Calculated properties

When ordered W₀.₁₂₅Mo₀.₈₇₅ (space group P2/m, No. 10) ((100) plane strained biaxially by +1.6%, remaining dimensions unchanged) is calculated with DFT-PBE (remark: doubtful), the E_strained − E_unstrained is 13.82 meV per atom.